DFT results

PET-MAD-S 1.6 (machine-learned potential) predicts that Hg4S3Se in I4/mmm (remark: without LO-TO splitting) has a highest optical phonon frequency at Γ of 243 cm-1.
DFT-LDA gives hcp Ag in P63/mmc (remark: without LO-TO splitting) a highest optical phonon frequency at Γ of 182 cm-1.
MACE-MPA-0 (machine-learned potential) predicts that Li2O4PTl in I-42m (remark: without LO-TO splitting) has a highest optical phonon frequency at Γ of 918 cm-1.
PET-OMat-S (machine-learned potential) gives In5N2As3 in R3m (at 3 GPa) (remark: without LO-TO splitting) a highest optical phonon frequency at Γ of 505 cm-1.